IrPtZnGa (space group F-43m) / r2SCAN meta-GGA / real part of the dielectric function at 633 nm -0.88 / dielectric loss factor ε″ at 633 nm wavelength 16